Computed values

- indium monosulfide (InS), tellurium-for-sulfur substitution (Te<sub>S</sub>) in a sheet, 1 of 18 replaced: GGA-PBE (remark: doubtful) CBM depth below vacuum 4.6 eV
- GeAsSe (space group No. 52), two-dimensional (2D) nanosheet, 1 monolayer: DFT-LDA CBM depth below vacuum 3.7 eV
- Ga2AlSb3 (space group Imm2), (100) surface, 8.7 Å film: r²SCAN CBM depth below vacuum 3.9 eV
- zincblende aluminum phosphide, (110) slab, film 15.6 angstroms in thickness: revPBE+D3(BJ) CBM depth below vacuum 4.4 eV
- Ga3PSb2 (space group I-4m2), (100) surface, 8.5 Å film: GGA-PBE CBM depth below vacuum 4.2 eV
- ZrSnS<sub>4</sub> (space group No. 10), two-dimensional (2D) nanosheet, thickness of 2 layers: r²SCAN CBM depth below vacuum 6.4 eV
- In<sub>3</sub>P<sub>2</sub>As (space group No. 44), (010) slab, film 18.9 angstroms in thickness: HSE06@PBE CBM depth below vacuum 4.2 eV
- wurtzite aluminum antimonide, (11-20) slab, film 8.8 angstroms in thickness: HSE06@PBE CBM depth below vacuum 3.5 eV; vs measured: AlSb (zincblende, F-43m): electron affinity = 3.65 eV
- GeSiO4 (space group I41md), (110) surface, 8.6 Å film: SCAN CBM depth below vacuum 5.3 eV
- WSeTe, two-dimensional (2D) nanosheet: revPBE (remark: doubtful) CBM depth below vacuum 3.7 eV
- geikielite (MgTiO3) (space group R-3), (11-20) surface, 10.2 Å film: GGA-PBEsol CBM depth below vacuum 3.8 eV
- Sb<sub>6</sub>Se<sub>2</sub>Te<sub>7</sub> (space group No. 12), two-dimensional (2D) nanosheet, thickness of 2 layers: r²SCAN+D3(BJ) CBM depth below vacuum 4.4 eV
- ordered Sn<sub>0.5</sub>Ge<sub>0.5</sub>Se (space group No. 11), two-dimensional (2D) nanosheet, 1 monolayer: HSE06@PBE CBM depth below vacuum 3.8 eV
- 2H-zinc sulfide, (10-10) slab, film 10.0 angstroms in thickness: PBEsol+D3(BJ) CBM depth below vacuum 3.9 eV; vs measured: ZnS (phase not stated): electron affinity = 3.8 eV
- ordered Sn<sub>0.5</sub>Ge<sub>0.5</sub>Sb<sub>2</sub>Te<sub>4</sub> (space group No. 12), two-dimensional (2D) nanosheet, 1 monolayer: DFT-LDA CBM depth below vacuum 4.2 eV
- AlVO4 (space group I-4m2), (100) surface, 5.5 Å film: GGA-PBE CBM depth below vacuum 6.5 eV